Simulation summary

amorphous HfO2 with an areal OH density of 6.7 groups/nm², reaction O-H* + Zr(NMe2)4 → O-Zr(NMe2)3* + HNMe2 (first ligand exchange), surface supercell of 1.19 nm²
functional: r2SCAN+rVV10
remark: one patch of a glass that a learned potential made
r(Zr-O), bond formed, in the product geometry: 2.13 Å

hydroxylated hexagonal La2O3(0001) surface with 10.0 OH/nm², reaction O-H* + O-ZrCl3* → (O)2ZrCl2* + HCl (later ligand exchange; following O-H* + ZrCl4 → O-ZrCl3* + HCl; the grafted Zr is bonded to one O and two OH of the surface), surface supercell of 1.20 nm²
functional: r2SCAN+rVV10
remark: may be largely strain; other bonds change too
r(Zr-O), bond formed, in the product geometry: 1.98 Å